## cubic ordered Ba0.5Sr0.5Zr0.5Ti0.5O3 in F-43m
PBEsol results
mean electron effective mass: 0.61 electron masses

## rhombohedral ordered Na0.5Li0.5Ta0.5Nb0.5O3 in R3, neutral missing niobium atom (v_Nb), 40-atom cell, from the pure elements
SevenNet-l3i5+D3(BJ) (machine-learned potential) results
formation energy: 16.53 eV

## orthorhombic RbKS3 in Cmc21
PBEsol results
static dielectric constant: 7.4

## Ca3MnO4 in C2/m, (010) surface, 8.3 Å film
PBEsol results
net magnetic moment: 0.62 μB per atom

## chalcopyrite silver indium selenide in I-42d, (110)-oriented surface, 4.3 Å film
rev-vdW-DF2 results
calculated smallest direct gap: 1.933 eV
expt.: bulk AgInSe2 (I-42d): band gap 1.18 eV

## monoclinic RbReN2F2 in C2/c
PBEsol results
highest zone-centre vibration of the computed cell: 1001 cm⁻¹

## trigonal ordered In0.5Ga0.5Sb in P3m1, (11-20)-oriented surface, 8.9 Å film
AM05 results
remark: doubtful: it includes the strain energy of another functional's geometry
surface energy: 0.35 J/m²

## trigonal HfSTe in P3m1, 2D sheet, 1 layer
SevenNet-l3i5 (machine-learned potential) results
remark: doubtful: it includes the strain energy of another functional's geometry
formation energy: -1.20 eV per atom